1. NbAlPb2O6 (Pmm2): HSE06 cell length a 3.915 Å, cell parameter along the b axis 7.804 Å, cell parameter along the c axis 4.010 Å, volumetric mass density 8.543 g/cm3, average nearest-neighbor distance 2.018 Å
2. Rb4ClBr3 (Pm-3m): HSE06 cell length a 6.905 Å, volumetric mass density 3.112 g/cm3, average nearest-neighbor distance 3.452 Å, shortest bond length from Cl to its first coordination sphere 3.452 Å, distance from chlorine to the furthest atom in its first coordination sphere 3.452 Å
3. laughing gas (Pnma), at 2 GPa: HSE06+D3 cell length a 5.778 Å, cell parameter along the b axis 5.367 Å, cell parameter along the c axis 5.220 Å, volumetric mass density 1.806 g/cm3, average nearest-neighbor distance 1.144 Å, shortest bond length from O to its first coordination sphere 1.186 Å; vs experimental value: N2O (solid, Pa-3) at ambient pressure: density 1.605 g/cm³ (78 K)
4. Rh2Sb (Fm-3m): r2SCAN cell length a 5.996 Å, volumetric mass density 10.09 g/cm3, average nearest-neighbor distance 2.596 Å
5. Ag3SO4F (P-43m), at 4 GPa: HSE06 cell length a 4.961 Å, volumetric mass density 5.967 g/cm3, average nearest-neighbor distance 1.913 Å, shortest bond length from O to its first coordination sphere 1.474 Å, distance from oxygen to the furthest atom in its first coordination sphere 1.474 Å, ΔV/V_0 -5.566 %
6. InIr2W (P4/mmm): PBEsol cell length a 2.854 Å, cell parameter along the c axis 7.669 Å, volumetric mass density 18.15 g/cm3, average nearest-neighbor distance 2.740 Å
7. AlGaBaSe4 (P4/nbm), (001) biaxial strain, ε = +1.5%: HSE06 cell length a 8.241 Å, cell parameter along the c axis 6.208 Å, volumetric mass density 4.332 g/cm3, average nearest-neighbor distance 2.554 Å, shortest bond length from Al to its first coordination sphere 2.398 Å, distance from aluminum to the furthest atom in its first coordination sphere 2.398 Å
8. B5P3Sb2 (R3m), (0001) biaxial strain, ε = +3%: r2SCAN cell length a 3.525 Å, cell parameter along the c axis 41.70 Å, volumetric mass density 4.335 g/cm3, average nearest-neighbor distance 2.043 Å, shortest bond length from Sb to its first coordination sphere 2.193 Å, distance from antimony to the furthest atom in its first coordination sphere 2.291 Å
9. LaSF (R-3m): r2SCAN cell length a 4.278 Å, cell parameter along the c axis 26.41 Å, volumetric mass density 4.521 g/cm3, average nearest-neighbor distance 2.685 Å; vs experimental value: LaSF (tetragonal PbFCl type, P4/nmm): density 5.581 g/cm³ (X-ray density)
10. FeCaSrBaO6 (F-43m): r2SCAN cell length a 8.140 Å, volumetric mass density 5.133 g/cm3, average nearest-neighbor distance 2.084 Å
11. WMg3N3 (Cmcm): r2SCAN cell length a 8.421 Å, cell parameter along the b axis 8.607 Å, cell parameter along the c axis 4.435 Å, volumetric mass density 6.173 g/cm3, average nearest-neighbor distance 2.030 Å
12. β-germanium nitride (P6_3/m): r2SCAN cell length a 8.044 Å, cell parameter along the c axis 3.080 Å, volumetric mass density 5.271 g/cm3, average nearest-neighbor distance 1.834 Å, shortest bond length from Ge to its first coordination sphere 1.832 Å, distance from germanium to the furthest atom in its first coordination sphere 1.844 Å; vs experimental value: a = 8.028, c = 3.077 Å (β); Ge3N4 (hexagonal): density 5.25 g/cm³ (powder, 298 K)
13. SnB2TiS6 (R-3), (0001) biaxial strain, ε = +0.5%: HSE06 cell length a 6.010 Å, cell parameter along the c axis 19.49 Å, volumetric mass density 3.110 g/cm3, average nearest-neighbor distance 1.984 Å, shortest bond length from S to its first coordination sphere 1.813 Å, distance from sulfur to the furthest atom in its first coordination sphere 1.813 Å
14. Ga2Al3PAs4 (Imm2), at 0.5 GPa: HSE06 cell length a 3.979 Å, cell parameter along the b axis 3.980 Å, cell parameter along the c axis 28.13 Å, volumetric mass density 4.107 g/cm3, average nearest-neighbor distance 2.431 Å, shortest bond length from P to its first coordination sphere 2.389 Å
15. BaHfSb2O8 (C2/m): r2SCAN (remark: doubtful: two programs disagree under PBEsol) cell length a 8.667 Å
16. ZrTi2CuN (P4/mmm): r2SCAN cell length a 4.078 Å, cell parameter along the c axis 4.401 Å, volumetric mass density 6.002 g/cm3, average nearest-neighbor distance 2.240 Å, average distance between Cu and its 12 nearest neighbours 2.961 Å